Ba3P (R-3m, #166) by r²SCAN+rVV10 => mean Bader charge (Ba) 0.63 e, mean Bader charge (P) -1.89 e
SrEuCN2I2 (Cm, #8) by r²SCAN => mean Bader charge (Sr) 1.59 e, mean Bader charge (Eu) 1.55 e, mean Bader charge (C) 1.70 e, mean Bader charge (N) -1.66 e, mean Bader charge (I) -0.76 e
Ba2Zr3S8 (C2/m) by r²SCAN+rVV10 => mean Bader charge (Ba) 1.53 e, mean Bader charge (Zr) 2.22 e, mean Bader charge (S) -1.22 e
GaHfPt2 (Fm-3m, #225) by r²SCAN => mean Bader charge (Pt) -1.24 e, mean Bader charge (Hf) 1.92 e, mean Bader charge (Ga) 0.56 e
In3Ir2Sr (Cmcm, #63) by r²SCAN => mean Bader charge (Sr) 1.36 e, mean Bader charge (Ir) -1.19 e, mean Bader charge (In) 0.34 e
iron dichloride (C2/m, #12) by r²SCAN+U+rVV10 => mean Bader charge (Fe) 1.36 e, mean Bader charge (Cl) -0.68 e
InNiMg2Ba (P4/mmm, #123) by r²SCAN => mean Bader charge (Ba) 0.96 e, mean Bader charge (Mg) 1.16 e, mean Bader charge (Ni) -2.71 e, mean Bader charge (In) -0.57 e
Y5Pd2Al (I4/mcm) by r²SCAN => mean Bader charge (Y) 1.37 e, mean Bader charge (Pd) -2.14 e, mean Bader charge (Al) -2.48 e
Re2Tl3OBr10 (I4/mmm, #139) by r²SCAN+rVV10 => mean Bader charge (Tl) 0.75 e, mean Bader charge (Re) 1.74 e, mean Bader charge (O) -0.92 e, mean Bader charge (Br) -0.48 e
Ru5Ta4Hf (P4/mmm, #123) by r²SCAN => mean Bader charge (Hf) 1.51 e, mean Bader charge (Ta) 1.21 e, mean Bader charge (Ru) -1.27 e
Pd2Rh3Fe3 (Immm, #71) by r²SCAN => mean Bader charge (Fe) 0.73 e, mean Bader charge (Rh) -0.54 e, mean Bader charge (Pd) -0.29 e
CuCo2(AsO4)2 (P-1) by r²SCAN+U => mean Bader charge (Cu) 1.26 e, mean Bader charge (Co) 1.46 e, mean Bader charge (As) 2.82 e, mean Bader charge (O) -1.23 e
ZnPt2Sc (I4/mmm, #139) by r²SCAN => mean Bader charge (Sc) 1.67 e, mean Bader charge (Pt) -1.03 e, mean Bader charge (Zn) 0.40 e
NiHfTeO6 (P-31c) by r²SCAN+U => mean Bader charge (Ni) 1.44 e, mean Bader charge (Hf) 2.72 e, mean Bader charge (Te) 3.41 e, mean Bader charge (O) -1.26 e
InCu2Sr6 (Immm, #71) by r²SCAN => mean Bader charge (Sr) 1.07 e, mean Bader charge (Cu) -1.50 e, mean Bader charge (In) -2.52 e
Mg11LaLi (C2/m, #12) by r²SCAN => mean Bader charge (Li) 0.83 e, mean Bader charge (La) 1.09 e